At the BEEF-vdW level, a neutral Sn-on-Se antisite (site 1 of 3) in Sc6SnSe5 (C2/m) (36-atom cell) shows a density of electronic states g(E) within roughly 0.4 eV on either side of the Fermi level of 0.518 states/eV per atom. According to SG4, Ir at the Pt position (4-fold site) in orthorhombic Ca2Pt3AlSi4 (C222) (1 out of 9) has a density of electronic states g(E) within roughly 0.4 eV on either side of the Fermi level of 0.385 states/eV per atom. At the MACE-MPA-0 (machine-learned potential) level, V substituting for Mn (site 1 of 4) in Mn (I-43m) (1 in 29) shows a substitution energy E_sub of -0.2 eV. According to DFT-r2SCAN, a neutral vacant Ge site (site 1 of 3) in tetragonal La2Cu3PtGe4 (P-4m2) (supercell of 30 atoms) has an average outward breathing displacement of the defect's nearest neighbours of 0.059 angstrom and a maximum host-atom displacement of 0.078 angstrom. At the DFT-r2SCAN level, a neutral vacant Se site (site 2 of 3) in a sheet of HfSeTe (vs. pure elements, 27 atoms/cell) shows a ΔEf of 3.9 eV. At the rVV10 level, monoclinic Sn2TeSe6 (C2/m) shows a minimum optical phonon frequency ω_min at the Γ point (imaginary modes negative) of 43.37 cm^-1. At the PET-OMAD-S (machine-learned potential) level, orthorhombic Sr3Ag9Zn2 (Immm) shows a heat of formation of -0.2 eV per atom. According to HSE06@PBE, a freestanding sheet of rhombohedral Ga2SeS (R3m) (thickness of 4 layers) has a computed minimum direct band gap of 2.045 eV. According to DFT-PBEsol, a neutral H vacancy in Fr2PdH6 (Fm-3m) (36-atom cell, from the pure elements) has a ΔEf of 1.0 eV. At the DFT-r2SCAN level, a (110) slab of monoclinic Sr3Au4Cu2 (C2/m) (8.3 Å thick layer) shows a density of electronic states g(E) within roughly 0.2 eV on either side of the Fermi level of 0.362 states/eV per atom. At the r2SCAN+D3(BJ) level, a sheet of SnTeS4 (Pmn21) (2 layers) shows an E_vac − E_CBM of 5.1 eV. According to BLYP, orthorhombic Mg2Hf2ZnCd3 (Fmmm) (remark: doubtful: it includes the strain energy of another functional's geometry) has an alloy formation enthalpy from the P4/mmm parent compounds MgHfZn2 and MgHfCd2 of 20.50 meV per atom. According to M06-SX, Cs3RbRhO4 (Cm) has a magnetic moment of 0.3 μ_B/atom. At the r2SCAN+rVV10 level, Ge at the Sb position in a sheet of ScSbSe3 (1 out of 4) shows a substitution energy E_sub of 0.4 eV. According to AK13, orthorhombic In3AlAs4 (Amm2) has a computed maximum gap around the Fermi energy of 1.118 eV and a computed energy gap between occupied and unoccupied states of 1.118 eV. According to DFT-PBEsol, S at the F position in a sheet of AcFBrI (1 out of 9) has a substitution energy E_sub of 5.6 eV. According to DFT-r2SCAN, tetragonal NbRhCoGa (I-4m2) has a density of electronic states g(E) within roughly 0.4 eV on either side of the Fermi level of 0.541 states/eV per atom. According to DFT-PBEsol, the (111) surface of Rh3Ga (Pm-3m) (13.1 Å film) has a density of electronic states g(E) within roughly 0.2 eV on either side of the Fermi level of 1.300 states/eV per atom. At the DFT-r2SCAN level, orthorhombic Ag2TlAsS4 (I222) shows a cell volume per atom of 24 Å³/atom. According to DFT-PBEsol, a (001)-oriented film of CaRhSn2 (approximately 15 Å thick, with Ga on the outermost Sn sites) has an E_vac − EF of 4.1 eV. At the DFT-PBEsol level, Fe2Ni3Cu (P4/mmm) shows a heat of formation of 0.0 eV per atom. At the DFT-PBEsol level, a (010) slab of monoclinic Pb6Se5Te (C2/m) (6.5 Å thick layer) shows a surface energy of 0.6 J/m². At the DFT-PBEsol level, a neutral Ru interstitial in La2RuSi (R3m) (28-atom cell, from the pure elements) shows a ΔEf of -0.1 eV. According to r2SCAN+SOC, a (110) slab of tetragonal Hg2STe (I-42d) (8.8 Å thick layer) has a computed minimum direct band gap of 0.992 eV. At the HSE12 level, rhombohedral HfZrTi2N4 (R-3m) shows a density of electronic states g(E) within roughly 0.4 eV on either side of the Fermi level of 0.296 states/eV per atom. According to DFT-HSE06, N at the O position (site 7 of 9) in monoclinic YLuO3 (Cm) (1 out of 18) has a substitution energy E_sub of 5.9 eV. At the DFT-PBEsol level, a neutral Ag antisite on the Ti site (next to 6 Ag and 8 Ti) in tetragonal Ti3Ag4 (I4/mmm) (supercell of 35 atoms) shows a density of electronic states g(E) within roughly 0.4 eV on either side of the Fermi level of 0.760 states/eV per atom, a spin polarization near the Fermi level of 7.49 %, a net magnetic moment of the simulation cell (spin only) of 3.202 μ_B and a largest on-site spin moment of 0.541 μ_B. According to rVV10, Pb at the Sn position in hexagonal WSnS2Se2 (P-6m2) (1 out of 4) has a density of electronic states g(E) within roughly 0.4 eV on either side of the Fermi level of 0.396 states/eV per atom. According to vdW-DF-cx, Sb substituting for Pb in Pb2Ti3O8 (P-1) (1 in 4) has a net magnetic moment of the simulation cell (spin only) of 0.994 μ_B and a largest on-site spin moment of 0.509 μ_B. At the DFT-PBEsol level, Tl substituting for Sn in a sheet of SnPS3 (25% Tl) shows a net magnetic moment of the simulation cell (spin only) of 1 μ_B and a largest on-site spin moment of 0.189 μ_B. At the DFT-r2SCAN level, S substituting for O (site 4 of 9) in YZr4O9 (P1) (11.1% S) shows a density of electronic states g(E) within roughly 0.4 eV on either side of the Fermi level of 0.257 states/eV per atom. At the r2SCAN+rVV10 level, a neutral Ni-on-Ti antisite (site 2 of 2) in Ti3Ni4As4 (I-42m) (33-atom cell) shows a net magnetic moment of the simulation cell (spin only) of 2.002 μ_B and a largest on-site spin moment of 0.969 μ_B.